At the HSE06 ΔSCF on r2SCAN+rVV10 geometries level, an Al atom (bonded to 2 C and Cl, and to F of the surface) of intact adsorbed AlMe2Cl on amorphous SiO2 surface at a coverage of 4.1 F atoms per nm² (adsorbate coverage of 0.69 per nm²) (remark: its lab check passed, but had no case like this; one small patch, and a learned potential made the glass; the surface is metastable, as it has a lower form; its calibration, in a metal, may not carry over; at best metastable, as a reacted form is lower) shows a core-level Al 2p3/2 binding energy (from the vacuum level of the adsorbate-free surface, calibrated to one measured line) of 79.56 eV.

According to ωB97M-V/SMD//B3LYP-D4, the Ti-O bond-breaking reaction in wet etching of Ti silicate by aqueous HF (cluster model Ti(OH)3-OSi(OH)3) (extra explicit waters: 3, etchant: 1 M, path: new group binds to the metal first) (remark: this method missed its lab check; the metal has fewer neighbors than in many solids, so may react far more easily than its film; the metal may hold too few waters; ωB97M-V's barriers on metals are below measured ones; forms with a further bridge, which can be much lower, were left out) has a Gibbs energy barrier at 25 °C (largest rise from the reactants or any minimum reached first) of 45.7 kJ/mol and a log10 of the Eyring rate per bond in s⁻¹ (25 °C, 1 mol/L of etchant) of 4.8.

At the r2SCAN+rVV10 level, a supported Ti_4 cluster on a single layer of MoTe2 (lowest-energy non-flat-lying structure) shows a shortest Ti-Ti distance within the cluster of 2.50 Å, a shortest distance to a surface Te atom of 2.66 Å, a net Bader charge on the cluster of 1.99 e, a net Hirshfeld spin moment on the cluster of 5.2 μB and an adhesion energy against the free cluster frozen in this shape (positive if bound) of 4.85 eV.

At the r2SCAN+rVV10 level, a Cl atom (bonded to Hf, and to Zn of the surface; one of 3 alike) of intact adsorbed HfCl4 on hydroxyl-terminated wurtzite ZnO(0001) with bridging OH at a surface density of 5.6 nm⁻² (adsorbate coverage of 0.92 per nm²) (remark: the slab has an unscreened polarization field; a bond of the surface opens) shows a bond length Cl-Hf of 2.54 Å, a bond length Cl-Zn (to the surface) of 2.41 Å and a height above the adsorbate-free surface's top heavy atom of 1.0 Å.